Si segregated at the fcc Rh Σ5 (310)[001] symmetric tilt GB, replacing Rh, 1.09 solute atoms per nm²; LAK + Landauer transport (remark: the same calculation in r2SCAN missed its lab check on pure metals' clean boundaries; may not be converged); solute-induced increase in specific grain boundary resistance: 0.018 fΩ m²; resistance–area product (RA): 0.521 fΩ m²; mean electron reflectance: 55.4 %; G/A (Landauer): 1.063 ×10¹⁵ S/m²
Al₂O₃ (amorphous), reaction Al-O + H2 → Al-H + H-O of one molecule with one Al-O bond, one typical bond, r = 1.79 Å, θ(Al–O–Al) = 121°/129° to it, nearest neighbors of attacked Al: 5 O, of leaving O: 3 Al; PBE0-D3(BJ) on r2SCAN+rVV10 geometries (remark: barely checked against measurements; a learned potential made the glass; probably about 0.2 eV too low, to judge by coupled cluster on molecules; the search is unsure in glasses with a metal; includes the molecule's move from another atom, where it may react more easily; the attacked bond doesn't fully break; a higher saddle may lie on the way); barrier height from the molecule's lowest-energy configuration adjacent to the bond: 1.53 eV
monoclinic zirconium(IV) oxide (P2₁/c), zirconium-site ruthenium, total spin moment of 0 μB in the -2 charge state and 1 μB in the -3 charge state; DFT-HSE06 (remark: a lower electronic state was found; one charge is never the lowest (negative U); such values missed their lab check); Franck–Condon shift d_FC in charge state -2, from the geometry of charge state -3: 2.33 eV
gaseous TiMeCl3, name: trichloro(methyl)titanium; binary-encounter-Bethe (BEB) theory on Hartree-Fock orbitals with an ωB97M-V threshold (remark: not checked against measurements; Hartree-Fock's electronic state may differ from DFT's); σ_max (total electron-impact ionization): 15.1 Å²; electron impact energy at maximum σ_ion: 73 eV
Pt at the Mo(001)/TiN(001) coincidence interface, interfacial solute density of one atom per 0.79 nm², 8:9 surface cells in coincidence at 45°, TiN side strained by -0.7% and -0.7%; DFT-r2SCAN (remark: this method missed its lab check; an idealized interface, with no sites tried inside the TiN); Rice-Wang strengthening energy per solute atom (positive = strengthening, negative = embrittling), solute remaining on the TiN surface: 4.18 eV; W_sep(segregated) − W_sep(clean) per unit area, solute on the TiN fracture surface: 0.84 J m-2
2×1-reconstructed clean Si(001), reaction BH3(g) → BH2* + H* (dissociative adsorption; BH2 goes to the Sn atom and H to the Si atom) at the two atoms of one dimer (bare Si and bare Sn), periodic surface cell, 2.36 nm²; rev-vdW-DF2//r2SCAN+rVV10 (remark: not checked against measurements); E_ads of the unreacted molecule (negative = bound): -1.47 eV; overall reaction energy, from the separated reactants to the product: -1.45 eV
fluorine incorporated in place of oxygen in an amorphous oxide of In, Ga and Zn in the atomic ratio 2:3:1, O position with first-shell In at 2.05, 2.08, 2.11 Å in the undefected host, E_F at the CB minimum, (1/2)F₂ and (1/2)O₂ as energy references; DFT-r2SCAN (remark: a learned potential made the glass; not checked against measurements; one site in one model); energy of formation for charge state +1: -1.54 eV
the reaction SiIOH* → SiOH* + I* on Si-terminated hexagonal MoSi2(10-11); r2SCAN+rVV10//rev-vdW-DF2 (remark: not checked against measurements; the surface itself rearranges); reaction energy at infinite separation of the adsorbed species: -0.61 eV
phi-AgIn2 (I4/mcm), r2SCAN structure; DFT-HSE06; Sharvin conductance per unit area through the (001) plane: 0.822 ×10¹⁵ S/m²; Sharvin conductance per unit area through the (100) plane: 0.808 ×10¹⁵ S/m²; Sharvin conductance per unit area through the (110) plane: 0.745 ×10¹⁵ S/m²; Sharvin conductance per unit area through the (101) plane: 0.784 ×10¹⁵ S/m²; Sharvin conductance per unit area through the (111) plane: 0.800 ×10¹⁵ S/m²
amorphous In-Ga oxide (In:Ga = 3:1), O atom (bonded to 3 In; 2.90 Å from the defect) at an O vacancy holding two H (charge +2; as one H on metal and a hydroxyl; the missing O was bonded to 1 In and 2 Ga; nearest metals In at 1.8 Å, Ga at 1.8 Å, Ga at 2.7 Å, Ga at 2.9 Å and Ga at 3.5 Å); DFT-r2SCAN (remark: not checked against measurements; a learned potential made the glass; without the cell's charged background, about 0.2 eV higher per unit of positive charge; with the core hole its sign may differ); initial-state ΔBE(O 1s) vs. the O mean in the defect-free film: -0.72 eV; initial-state O 1s core-level binding energy shift relative to the same atom in the defect-free structure: -0.32 eV
elementary step SiH₂CH₃* + * → CH₃* + SiH₂* on Cu(111); harmonic transition-state theory on r2SCAN+rVV10//rev-vdW-DF2 (remark: the same calculation in rev-vdW-DF2 missed its lab check on barriers); log₁₀ of the forward rate constant k_f (s⁻¹) at 200 °C: -1.4; log₁₀ of the forward rate constant k_f (s⁻¹) at 300 °C: 1.0; log₁₀ of the forward rate constant k_f (s⁻¹) at 400 °C: 2.7; log10 of the reverse rate constant in s⁻¹ at 300 °C, per site at unit coverages: 8.0
reaction HCl* → Cl* + H* on Si-terminated C54-TiSi2(111) precovered with 8.8 Si per nm², cell cross-section 1.36 nm^2; harmonic transition-state theory on optB88-vdW//rev-vdW-DF2 (remark: the same calculation in rev-vdW-DF2 missed its lab check on clean surfaces' barriers); log₁₀ of the forward rate constant k_f (s⁻¹) at 200 °C: 9.0; log₁₀ of the forward rate constant k_f (s⁻¹) at 300 °C: 9.5; log₁₀ of the forward rate constant k_f (s⁻¹) at 400 °C: 9.8; log10 of the reverse rate constant in s⁻¹ at 300 °C, per site at unit coverages: 2.3; base-10 logarithm of the reactive sticking coefficient at 300 °C: -2.4
diamond cubic Si (Fd-3m), Au on Si's site, in its lowest form at each charge; DFT-HSE06 (remark: the spin is unsure); ΔE_f (q = +1, E_F = E_VBM) at a hydrostatic volume change ΔV/V_0 = -1.5%: 23 meV; ΔE_f (q = +1, E_F = E_VBM) at a hydrostatic volume change ΔV/V_0 = +1.5%: -24 meV; strain-induced change in formation energy of the defect in charge state +1 with the Fermi level at the valence band maximum, most favourable orientation, (001) biaxial strain of -2%: -253 meV; strain-induced change in formation energy of the defect in charge state +1 with the Fermi level at the valence band maximum, most favourable orientation, (001) biaxial strain of +2%: -53 meV; ΔE_form (-1% strain, uniaxial stress ∥ [110], q = +1, E_F at VBM, most stable orientation): -1 meV; ΔE_form (+1% strain, uniaxial stress ∥ [110], q = +1, E_F at VBM, most stable orientation): -29 meV
Al(C₂H₅)Cl* → AlCl* + C₂H₅* on Al-terminated Al₃Ti(110); RPBE//rev-vdW-DF2 (remark: this method puts whole depositions too far uphill); reaction energy at infinite separation of the adsorbed species: 0.36 eV
amorphous In-Ga-Zn-O (In:Ga:Zn = 10:1:1), In atom (bonded to 6 O at 2.07 to 2.58 Å), quenched structure 2, no defects; HSE06 on r2SCAN geometries (remark: such values missed their lab check, which had only other elements; a learned potential made the glass); indium-115 quadrupolar coupling C_Q: 304 MHz
a-Al₂O₃/a-In₃GaZn₂O₈ interface with a nearby oxygen vacancy, at a depth of 3.2 Å in amorphous Al₂O₃ from interface 2, 3-fold coordinated by Al; HISS (remark: one site in one model; a nearby site is lower; a lower state of another sort isn't counted; not converged with the cell's size; a lower structure may be missing; the same calculation in HSE06 missed its lab check); Hubbard U of the defect level, U_eff, with q = +1 as the middle charge state: -1.40 eV
β-Si₃N₄(0001) (NH₂: 6.0 nm⁻², NH: 6.0 nm⁻²), band of the N-H stretch of weakly hydrogen-bonded NH bonded to two Si (one mode per cell) at the reacting site before the step N-H* + SiMe2(NMe2)2 → N-SiMe2(NMe2)* + HNMe2, supercell cross-section 1.5 nm²; rev-vdW-DF2; mean length of the bonds involved in the stretch: 1.032 Å
bare (0001) face of ruthenium, reaction MoO2Cl2 → MoO2Cl* + Cl* at a full inhibitor layer of bis(dimethylamino)dimethylsilane (bound by SiMe2(NMe2)2 → SiC6H17N2* + ½ H2; 1.9 per nm²), less one molecule per cell,, simulation cell cross-section 1.57 nm²; optB88-vdW//r2SCAN+rVV10 (remark: not checked against measurements); adsorbed-product state energy with respect to the isolated reactants: -3.76 eV
orthorhombic K₃Au₅In (Imma), r2SCAN-relaxed structure, a < c < b; LAK + Boltzmann transport with a constant mean free path (remark: the same calculation in r2SCAN missed its lab check); apparent carrier concentration from the magnitude of the mean Hall coefficient at 295 K: 0.671 ×10²² cm⁻³; Hall mobility per nanometre of carrier mean free path (T = 295 K): 2.37 cm²/Vs
amorphous In-Ga-Zn-O (In:Ga:Zn = 1:3:6), Zn atom (neighbours O at 1.86, 1.90, 1.92 and 2.28 Å; nearest metal Zn at 2.89 Å; 2.9 Å from the defect) at interstitial H (charge 0; as H on metal; nearest metals Zn at 1.8 Å, Ga at 2.8 Å, Zn at 2.9 Å, Zn at 3.0 Å and Zn at 3.2 Å); DFT-r2SCAN (remark: a learned potential made the glass; the structure isn't a minimum in HSE06; the isotropic part lacks core polarization; this form is never the stable one in HSE06); ⁶⁷Zn isotropic hf coupling: -5.0 MHz; ⁶⁷Zn hyperfine coupling A_xx (smallest-magnitude principal value): -4.8 MHz; ⁶⁷Zn hyperfine principal value (intermediate in magnitude): -4.9 MHz; principal ⁶⁷Zn hyperfine coupling constant of largest magnitude: -5.2 MHz
zinc-blende InP (F-43m), La on In's site, neutral; HSE06 (partly with r2SCAN force constants) + T-matrix and Boltzmann transport (remark: the same calculation in r2SCAN missed its lab check; from a small supercell, whose images affect the defect strongly); threshold defect concentration (10% decrease in lattice thermal conductivity κ_lat, 300 K): 5.6e+17 cm⁻³; threshold defect concentration (50% decrease in lattice thermal conductivity κ_lat, 300 K): 2.1e+19 cm⁻³
a fault with a vector of about [0.67 -0.33 0.16], which began as the Al-rich antiphase boundary on (1 1 1) with displacement vector 1/2[1 -1 1] in CsCl-type IrAl; DFT-r2SCAN (remark: not checked against measurements; it slid to another displacement vector as it relaxed); antiphase boundary energy at the chemical potential of elemental Al: -0.226 J m-2
the aqueous cleavage of the Ge-Ge bond of GeH(GeH3)(SiH3)-GeH3 (a cluster model of SiGe) by OH⁻, 3 further explicit waters, etchant at 1 mol/L, direct path with no adduct; PBE0-D3(BJ)/SMD//B3LYP-D4 (remark: this method missed its lab check; ωB97M-V's barriers for Ge and SiGe are far above those from measured etch rates); Δ‡G at 25 °C (greatest increase from the reactants or any preceding local minimum): 112.8 kJ/mol; lg(k/s⁻¹) per bond from Eyring theory at 25 °C and c(etchant) = 1 mol/L: -7.0
amorphous SiO₂ with 4.1 OH/nm², band of the bend of OH bonded to Si (mixed with the Si-O stretch of OH bonded to Si; motion of the slab's own bonds; the higher in wavenumber of 2 such; one mode per cell) at the reacting site before the step O-H* + O-Hf(NEtMe)3* → (O)2Hf(NEtMe)2* + HNEtMe (earlier: Hf(NEtMe)4 binds at O-H and loses NEtMe as HNEtMe), supercell cross-section 1.5 nm²; rev-vdW-DF2 (remark: not checked against measurements; one small patch, and a learned potential made the glass); out-of-plane IR intensity per cell: 1.2 km/mol
bcc Mo(110) / 7.2 O atoms per nm² / hcp Ru(0001) junction, stack order bottom → top, 14:15 coincidence-lattice match, strained by at most 1.4%, twist angle 11° between consecutive crystals' close-packed rows; DFT-r2SCAN (remark: an idealized interface); Bader charge per area on the O (positive = electron loss): -8.9 e/nm²
aqueous half-reaction [MoOF3(OH)(H2O)]⁻ + e⁻ ⇌ [MoF3(OH)3]²⁻; PBE0-D3(BJ)/SMD//B3LYP-D4 with no outer waters and a literature proton hydration energy (remark: the same calculation in ωB97M-V/SMD missed its lab check; the method's mean absolute error on like measurements is 0.38 V; a species may have a lower form); E⁰ vs. standard hydrogen electrode: -1.16 V
Co substituting for Si at the coincidence interface of Si-terminated CoSi2(111) with Ta-terminated WC-type TaN(0001), one antisite atom per 0.86 nm², matched at 7:12 surface cells, rotated by 10.9°, TaN strained by -2.2% and -2.2%; DFT-PBEsol (remark: not checked against measurements; an idealized interface, with no sites tried inside the TaN; the antisite atom relaxes over 1 Å off that site); solute segregation energy to the energetically preferred site from a substitutional site in bulk CoSi₂ (negative if bound): -0.84 eV
Ta⁺ + S⁻ ion-pair channel in gas-phase electron–TaS collisions; CCSD(T)//ωB97X-D3(BJ) (remark: not checked against measurements; some of this molecule's thresholds have a large triples correction; a ground state's spin is unsure; an atom's spin-orbit lowering may be too small); thermodynamic threshold energy at 0 K: 11.09 eV
elementary step CH₂CH* + * → CH₂* + CH* on Mo(111); optB88-vdW//rev-vdW-DF2 (remark: the same calculation in rev-vdW-DF2 missed its lab check); activation energy from the adsorbed reactant: 0.74 eV
Ge-doped 4H-SiC (P6₃mc, 0.781% of C sites substituted, 3.8×10²⁰ cm⁻³), periodic array of neutral dopants, site beside 4 Si (quasi-cubic), at the undoped r2SCAN lattice, site symmetry 3m; DFT-r2SCAN (remark: not checked against measurements; another form is close in energy, and other methods may prefer it); c-axis lattice strain upon cell relaxation: 0.216 %; strain normal to the c axis if the cell were allowed to relax: 0.208 %; relative change in lattice parameter per unit dopant concentration: 5.57 Å3; computed band gap change due to dopant-induced lattice strain alone: 0.000 eV
the gas-phase reaction Li(iPr-amd) + H2O → Li(OH) + HiPr-amd, iPr-amd: N,N'-diisopropylacetamidinato; ωB97M(2)//PBE0-D3(BJ) (remark: not checked against measurements); reaction enthalpy at 298 K: 35.4 kJ/mol
monoclinic gallium sesquioxide, gallium-site sodium, charge -1, spin 1/2, on the Ga site with 6 O at a mean 2.00 Å, about C1 symmetry, nucleus: Ga with 6 O at 1.94 to 2.07 Å, 4.45 Å from the atom with the most spin; DFT-HSE06 (remark: the isotropic part lacks core polarization); isotropic hyperfine parameter a(⁶⁹Ga): -6.27 MHz; b(⁶⁹Ga) (axial hf term, A∥ = a + 2b): 0.77 MHz